We ran r2SCAN meta-GGA on AgSc(SeO₃)₂ (space group Pnma, No. 62) and found that its hole mass (along b) is 1.9 m_e.
We ran r2SCAN+U on Cu₃V₂F₁₂·12H₂O (space group P-1, No. 2) and found that its hole mass (along b) is 4.9 m_e.
When CeMgSbN (space group P4/nmm, No. 129) is calculated with r2SCAN meta-GGA, the hole mass (in the ab plane) is 0.38 m_e and the hole mass (along c) is 0.91 m_e.
We ran r2SCAN meta-GGA on Na₅B₂P₃O₁₃ (space group P2₁, No. 4) and found that its hole mass (along b) is 19 m_e and its hole mass (at 4° from c) is 20 m_e.
We ran r2SCAN+rVV10 on Ba₂CaGa₂As₄ (space group C2/m, No. 12) and found that its hole mass (at 4° from c) is 0.31 m_e, its hole mass (along b) is 1.3 m_e and its hole mass (at 4° from the normal to the bc plane) is 2.5 m_e.
When BaHgS₂ (space group Pmc2₁, No. 26) is calculated with r2SCAN+rVV10, the hole mass (along a) is 1.6 m_e, the hole mass (along c) is 1.6 m_e and the hole mass (along b) is 3.8 m_e.
When VO(SO₄)·5H₂O (space group Pmn2₁, No. 31) is calculated with r2SCAN+U+rVV10, the hole mass (along b) is 32 m_e.
We ran r2SCAN meta-GGA on SrIn₂NpF₈ (space group Pmmm, No. 47) and found that its hole mass (along a) is 1.2 m_e, its hole mass (along b) is 1.4 m_e and its hole mass (along c) is 1.6 m_e.
We ran r2SCAN+rVV10 on GaPSe₂S₂ (space group C2, No. 5) and found that its hole mass (at 11° from the normal to the ab plane) is 0.70 m_e, its hole mass (along b) is 0.79 m_e and its hole mass (at 11° from a) is 0.89 m_e.
We ran r2SCAN meta-GGA on K₂NaO(NO₂) (space group I4cm, No. 108) and found that its hole mass (in the ab plane) is 1.9 m_e.
When BaCa₂MgTe₄ (space group Cmcm, No. 63) is calculated with r2SCAN+rVV10, the hole mass (along c) is 0.29 m_e, the hole mass (along a) is 1.4 m_e and the hole mass (along b) is 1.5 m_e.
We ran r2SCAN meta-GGA on Mg5Si2O8F2 (space group P21/c) and found that its hole mass (at 2° from c) is 2.0 m_e, its hole mass (along b) is 9.9 m_e and its hole mass (at 2° from the normal to the bc plane) is 17 m_e.